Simulation summary

- ordered Na0.75Li0.25H (Pm-3m): PET-MAD-S 1.6+D3(BJ) (machine-learned potential) (remark: doubtful: the cell and its end members may not have kept one structure) excess enthalpy over a mechanical mixture of Fm-3m NaH and Fm-3m LiH 42.99 meV/atom